Q: What does DFT-LDA give for vacancy-compensated Al-doped Pca2₁ Hf$_{0.5}$Zr$_{0.5}$O$_2$, Al on 6.25% of cation sites and vacancies on 1.56% of O sites (stress-free, one quasi-random Hf15Zr15Al2O63 cell, single domain, axis 1 the long one and 3 along the polarization as counted from fluorite) (remark: not checked against measurements)?
A: The elastic constant C11 is 357 GPa, the elastic constant C22 is 398 GPa, the elastic constant C33 is 399 GPa, the elastic constant C23 is 138 GPa, the elastic constant C13 is 115 GPa and the elastic constant C12 is 147 GPa.

Q: What does HSE06 on r2SCAN geometries give for the intrinsic stacking fault (ISF) on (111) in GaP (gallium monophosphide) [F$\bar{4}$3m, #216] (under 3% tensile strain along the plane's normal, counting the work against that constant stress, repeated every 45 Å) (remark: not checked against measurements)?
A: The theoretical band gap narrowing is 0.026 eV, the valence band edge relative to the perfect crystal's is 0.021 eV, the conduction band edge relative to the perfect crystal's is -0.005 eV and the theoretical band gap without the fault is 2.198 eV.